Calculated properties

InGaAlP₃ (P3m1); PBEsol; electron effective mass m* 0.14 m₀